DFT results

formula, case, method, remark, result
"initially bare Cu(110), after adsorbing 5.6 H per nm²", "reaction 1/2 H2(g) → H(surface), 0.72 nm² cell", RPBE//r²SCAN+rVV10, r2SCAN+rVV10 missed its lab check, mean reaction energy between zero coverage and this coverage -0.01 eV; average reaction energy from 2.8 per nm² to this coverage -0.04 eV
baddeleyite-type HfO2, "La_Hf, charge +2, spin 3/2, about C1 symmetry, nucleus: O with 1 O at 2.09 Å and 4 Hf at 2.20 to 2.45 Å, 7.0 Å from the atom with the most spin", HSE06, "a lower, rearranged state exists", integrated p spin density inside the atomic PAW sphere 0.389 electrons